DFT (LDA) run on Ti2Co2Al [P4/mbm], (100) surface, 13.5 Å film (remark: doubtful: it includes the strain energy of another functional's geometry) finished: surface energy = 2.47 J/m^2
HSEsol run on Ba2AgSi [R3m], (11-20) surface, 6.8 Å film (remark: doubtful: it includes the strain energy of another functional's geometry) finished: surface energy = 0.58 J/m^2
DFT-HSE06 run on Sr2In2Al [No. 12], (001)-oriented surface, slab thickness = 10.5 Å (remark: doubtful: it includes the strain energy of another functional's geometry) finished: surface energy = 0.63 J/m^2
r2SCAN+D3(BJ)-ATM run on Sr3Au2Sn2 [No. 12], (001)-oriented surface, slab thickness = 22.7 Å finished: surface energy = 0.83 J/m^2
DFT-HSE06 run on FeCoNi2 [No. 164], (11-20)-oriented surface, slab thickness = 7.4 Å (remark: doubtful: it includes the strain energy of another functional's geometry) finished: surface energy = 1.44 J/m^2
DFT-PBEsol run on Mg3PdCu [No. 63], (100)-oriented surface, slab thickness = 8.9 Å finished: surface energy = 1.08 J/m^2
DFT-r2SCAN run on TiSiC2 [No. 160], (11-20)-oriented surface, slab thickness = 7.9 Å (remark: doubtful: the cells may differ in a second way, such as a distortion that only some of them made, so their differences needn't come from the stated change) finished: surface energy = 2.06 J/m^2
DFT (LDA) run on RuPtNi2Al2 [No. 99], (110)-oriented surface, slab thickness = 5.9 Å (remark: doubtful: it includes the strain energy of another functional's geometry) finished: surface energy = 2.45 J/m^2